Simulation summary

Task: estimate the hybrid DFT (HSE06) result for the (010) surface of CuInS2 [Pna21] (11.6 Å film).
Answer: mean distance to the nearest neighbour 2.338 Å, distance between the film's outermost nuclei 10.27 Å and shortest distance between two atoms 2.237 Å

Q: What does hybrid DFT (HSE06) give for the (100) surface plane of monoclinic AgF₂Na [C2/m, no. 12] (10.9 Å film)?
A: The mean distance to the nearest neighbour is 2.097 Å, the distance between the film's outermost nuclei is 9.286 Å and the shortest distance between two atoms is 2.039 Å.

Q: What does HSE06+D3 give for a 2D sheet of hexagonal S₂Ti [P6₃mc, no. 186] (3 layers)?
A: The mean distance to the nearest neighbour is 2.407 Å, the height between the outermost atoms is 14.84 Å and the mean spacing of the layers is 6.014 Å.

Task: estimate the r²SCAN+D3(BJ) result for a 2D sheet of monoclinic MoSe₆V₂ [C2/m, no. 12] (1 layer).
Answer: mean distance to the nearest neighbour 2.431 Å, height between the outermost atoms 3.457 Å, lattice constant a 3.311 Å and lattice constant b 17.24 Å

Q: What does DFT (r2SCAN) give for the (101) surface plane of tetragonal As₂MgZr₂ [P4/mbm, no. 127] (12.8 Å film)?
A: The mean distance to the nearest neighbour is 2.717 Å, the distance between the film's outermost nuclei is 12.47 Å and the shortest distance between two atoms is 2.600 Å.

Q: What does DFT (r2SCAN) give for the (100) surface plane of tetragonal MoRhZr₆ [I4/mmm, no. 139] (9.3 Å film)?
A: The mean distance to the nearest neighbour is 2.810 Å, the distance between the film's outermost nuclei is 6.993 Å and the shortest distance between two atoms is 2.691 Å.

Task: estimate the DFT (r2SCAN) result for the (100) surface plane of tetragonal La₅RuSe₄ [I4/m, no. 87] (9.5 Å film).
Answer: mean distance to the nearest neighbour 2.814 Å, distance between the film's outermost nuclei 8.715 Å and shortest distance between two atoms 2.350 Å

Task: estimate the DFT-PBEsol result for the (0001) surface plane of rhombohedral Al₂CoFe₄ [R-3m, no. 166] (11.5 Å film).
Answer: mean distance to the nearest neighbour 2.371 Å, distance between the film's outermost nuclei 10.42 Å and shortest distance between two atoms 2.319 Å

Q: What does DFT-PBEsol give for a slab model of the (110) surface of Cu₂MnRb₂Te₄ (about 8 Å thick (on the ordered crystal's own axes), with Se for the outermost Te)?
A: The mean distance to the nearest neighbour is 2.664 Å, the height between the outermost atoms is 7.537 Å and the distance from a replaced site to the nearest atom of the rest of the film is 2.250 Å.

Task: estimate the DFT (r2SCAN) result for the (101) surface plane of tetragonal FeHf₄Si [P4/mcc, no. 124] (4.1 Å film).
Answer: mean distance to the nearest neighbour 2.467 Å, distance between the film's outermost nuclei 2.562 Å and shortest distance between two atoms 2.330 Å

Q: What does DFT (r2SCAN) give for the (001) surface of Sr4Ag [I4/m] (4.0 Å film)?
A: The mean distance to the nearest neighbour is 3.227 Å, the distance between the film's outermost nuclei is 2.441 Å and the shortest distance between two atoms is 3.227 Å.

Task: estimate the DFT (r2SCAN) result for the (10-10) surface of NbMoSi [P-62m] (11.9 Å film).
Answer: mean distance to the nearest neighbour 2.552 Å, distance between the film's outermost nuclei 10.35 Å and shortest distance between two atoms 2.428 Å

Task: estimate the DFT (r2SCAN) result for the (010) surface plane of monoclinic Bi₅La₆Sb [C2/m, no. 12] (13.9 Å film).
Answer: mean distance to the nearest neighbour 3.250 Å, distance between the film's outermost nuclei 11.88 Å and shortest distance between two atoms 3.154 Å

Task: estimate the DFT (r2SCAN) result for the (101) surface plane of tetragonal Hf₅Ru₄V [P4/mmm, no. 123] (12.6 Å film) (remark: not the ground state; doubtful).
Answer: mean distance to the nearest neighbour 2.692 Å, distance between the film's outermost nuclei 11.89 Å and shortest distance between two atoms 2.555 Å

Task: estimate the hybrid DFT (HSE06) result for the (010) surface plane of monoclinic CrF₄Na₂ [P2₁/c, no. 14] (9.4 Å film).
Answer: mean distance to the nearest neighbour 2.048 Å, distance between the film's outermost nuclei 8.212 Å and shortest distance between two atoms 1.971 Å

Task: estimate the DFT (r2SCAN) result for the (010) surface plane of orthorhombic Pd₅V [Cmmm, no. 65] (17.1 Å film).
Answer: mean distance to the nearest neighbour 2.690 Å, distance between the film's outermost nuclei 15.37 Å and shortest distance between two atoms 2.659 Å